Calculated properties

compound  space group  functional  Drude plasma energy ħΩ_p [eV]  RMS Fermi velocity [×10⁵ m/s]  ρ·λ [×10⁻¹⁶ Ω m²]  smallest principal plasma frequency [eV]  ωp,max [eV]  ρ0λ along the best axis [×10⁻¹⁶ Ω m²]
orthorhombic NbVPt4  Pmmm, #47  r2SCAN meta-GGA  4.20  4.51  14.7  2.66  5.52  9.26
monoclinic Sr3GaGe3  C2/m, #12  r2SCAN meta-GGA  1.52  3.26  74.7  1.07  2.11  41.8